Simulation summary

## Sr₂TiRuO₆ (strontium titanium ruthenium oxide) in I4/m, under uniaxial strain of -1.5% in the [001] direction
r²SCAN results
DOS near EF (about ±0.2 eV): 0.203 states/eV per atom
DOS spin polarization near EF: -100 %
maximum site-projected spin moment: 1.460 Bohr magnetons
total energy per atom referenced to zero strain: 2.448 meV per atom
σ (uniaxial, tension positive): -4.305 GPa

## Hf2NbN3 in I4/mmm, +2.4% uniaxial strain along [001], other dimensions held
PBEsol results
DOS near EF (about ±0.2 eV): 0.334 states/eV per atom
total energy per atom referenced to zero strain: 10.89 meV per atom
σ (uniaxial, tension positive): 12.54 GPa

## Nb2O3Se in P3m1, -3% biaxial strain in the (0001) plane
r²SCAN results
DOS near EF (about ±0.2 eV): 1.066 states/eV per atom

## Ta₂N (tantalum nitride) in I4₁/amd
rev-vdW-DF2 results
DOS near EF (about ±0.2 eV): 0.393 states/eV per atom

## Cr2In in I4/mmm, +3.6% shear strain between [100] and [001]
PBEsol results
DOS near EF (about ±0.2 eV): 0.911 states/eV per atom
mean carrier speed at the Fermi energy: 2.775 10⁵ m/s
total energy per atom referenced to zero strain: 5.617 meV per atom
σ_shear: 3.524 GPa

## WSnS₄ (tungsten tin sulfide) in Cmmm, P = 3 GPa
PBEsol results
DOS near EF (about ±0.2 eV): 0.444 states/eV per atom

## O6 Sb1 Sr2 V1 in P4/mmm
SCAN results
DOS near EF (about ±0.2 eV): 0.234 states/eV per atom
DOS spin polarization near EF: 81.53 %
maximum site-projected spin moment: 1.594 Bohr magnetons

## Ga1 In2 S3 Se1 in P3m1
r²SCAN+rVV10 results
DOS near EF (about ±0.2 eV): 0.418 states/eV per atom

## AuHgPbP₂ (gold mercury lead phosphide) in Cm
PBEsol results
DOS near EF (about ±0.2 eV): 0.344 states/eV per atom

## C1 Ge3 in P3m1, (101̄0) plane strained biaxially by +2.4%
GFN1-xTB (tight binding) results
DOS near EF (about ±0.2 eV): 0.106 states/eV per atom
total energy per atom referenced to zero strain: 10.93 meV per atom
mean in-plane stress σ∥ (positive = tensile): 3.729 GPa

## intermetallic NiInSn in Cm
LDA results
remark: doubtful
DOS near EF (about ±0.2 eV): 0.393 states/eV per atom

## MgZn3Se4 in Pm-3m
PBEsol results
remark: doubtful
DOS near EF (about ±0.2 eV): 0.237 states/eV per atom

## Mg₂AuGe (magnesium gold germanide) in F4̄3m
PBE+D3 results
DOS near EF (about ±0.2 eV): 0.504 states/eV per atom
mean carrier speed at the Fermi energy: 8.165 10⁵ m/s

## CoZnO2 in P3m1
TPSS results
remark: not the ground state; doubtful
DOS near EF (about ±0.2 eV): 0.026 states/eV per atom
DOS spin polarization near EF: -10.90 %

## CdZrH₆ (cadmium zirconium hydride) in R3̄m
PBE results
DOS near EF (about ±0.2 eV): 0.168 states/eV per atom

## intermetallic MnFePt₂ in P4/mmm
SCAN results
remark: not the ground state
DOS near EF (about ±0.2 eV): 0.571 states/eV per atom
mean carrier speed at the Fermi energy: 5.272 10⁵ m/s
DOS spin polarization near EF: -47.65 %
maximum site-projected spin moment: 4.042 Bohr magnetons

## C1 Hf1 N2 Ti2 in P3̄m1
PBE results
DOS near EF (about ±0.2 eV): 0.335 states/eV per atom
directionally averaged bare plasma frequency: 5.624 eV
ab-plane unscreened plasma frequency: 6.187 eV
free-carrier plasma energy in the c direction: 4.283 eV
mean ρ0 × λ over crystal directions: 10.06 10⁻¹⁶ Ω m²
ρλ figure of merit for basal-plane transport: 8.472 10⁻¹⁶ Ω m²

## Re₃N (rhenium nitride) in P6̄m2, (112̄0) plane strained biaxially by +3%
PBE results
DOS near EF (about ±0.2 eV): 0.471 states/eV per atom
mean carrier speed at the Fermi energy: 5.685 10⁵ m/s

## intermetallic RuCo in P3m1, (0001) plane strained biaxially by -1%
PBEsol results
DOS near EF (about ±0.2 eV): 1.084 states/eV per atom
DOS spin polarization near EF: 0.22 %
maximum site-projected spin moment: 1.422 Bohr magnetons
total energy per atom referenced to zero strain: 4.604 meV per atom
mean in-plane stress σ∥ (positive = tensile): -6.292 GPa

## intermetallic V₃PdCu₃Mg in P4mm, (001) plane strained biaxially by -2.4%
LDA results
remark: doubtful: the average over energy may be far from the value at the Fermi level itself, and can even change the other way
DOS near EF (about ±0.2 eV): 0.632 states/eV per atom

## K in Im-3m
WC+SOC results
DOS near EF (about ±0.2 eV): 0.751 states/eV per atom
mean carrier speed at the Fermi energy: 8.127 10⁵ m/s

## ordered Ta₀.₅Nb₀.₅C in R3̄m, under uniaxial strain of -2.25% in the [11̄00] direction
PBEsol results
DOS near EF (about ±0.2 eV): 0.331 states/eV per atom
mean carrier speed at the Fermi energy: 7.586 10⁵ m/s
total energy per atom referenced to zero strain: 9.058 meV per atom
σ (uniaxial, tension positive): -11.70 GPa

## Mo2TiN3 in P-3m1, at 1.5 GPa
PBE results
DOS near EF (about ±0.2 eV): 0.492 states/eV per atom

## NbRuB (niobium ruthenium boride) in P6̄2m
PBEsol results
DOS near EF (about ±0.2 eV): 0.635 states/eV per atom